| Formula | Case | Functional | Remark | Result |
|---|---|---|---|---|
| gas-phase conversion of Zr(OH)2Cl2 to Zr(OH)3Cl via protonolysis by H2O with release of HCl | - | ωB97M-V//ωB97X-D3(BJ) | this method missed its lab check on transition metals' reaction enthalpies | enthalpy of reaction at 298 K 27.2 kJ/mol; Gibbs free energy of reaction at 100 °C and 1 bar 25.2 kJ/mol; Gibbs free energy of reaction at 200 °C and 1 bar 24.4 kJ/mol; Gibbs free energy of reaction at 300 °C and 1 bar 23.5 kJ/mol; Gibbs free energy of reaction at 400 °C and 1 bar 22.5 kJ/mol |
| surface obtained by adding 5.6 Br atoms per nm² to bare Cu(110) | recoil ejection of Br from the surface, kick along the outward normal to the Br atom, which has 2 Br-Cu bonds to the surface and is outermost, 0.72 nm² cell at 0 K, one trajectory after a recoil of 3.989 eV | r2SCAN molecular dynamics | - | potential energy gain after 17.16 fs 0.67 eV; potential energy gain after 37.75 fs 1.64 eV; potential energy gain after 62.96 fs 2.42 eV; potential energy gain after 88.48 fs 2.88 eV; potential energy gain after 123.79 fs 3.16 eV |
| reaction of the HF2⁻ anion with Si(OH)2F–OSi(OH)3 (model compound for SiO2) that cleaves the Si–O linkage in water | 2 further explicit waters, etchant at 1 mol/L, associative path | ωB97M-V/SMD//B3LYP-D4 | this method missed its lab check | Gibbs free energy of association of the separated reactants into the reactant complex at 25 °C -13.0 kJ/mol; Gibbs free energy change at 25 °C from the separated reactants to transition state 1 (Si-F bond-forming step) 15.6 kJ/mol; free energy ΔG of the reaction intermediate referenced to infinitely separated reactants (adduct, 25 °C) -0.1 kJ/mol; ΔG‡ of the second TS (Si–O scission with H transfer, 25 °C) measured from the separated reactants 25.4 kJ/mol; G_rel of the product complex (25 °C, reference: infinitely separated reactants) -18.7 kJ/mol |
| CoSi2(110), Co/Si-terminated: cyclo[CH(SiI3)CHCHCHCH]* → cyclo[CH(SiI2)CHCHCHCH]* + I* | - | RPBE//rev-vdW-DF2 | DFT didn't follow the whole path | activation energy from the adsorbed reactant 0.74 eV; transition-state energy referenced to the vapour-phase reactant 0.81 eV |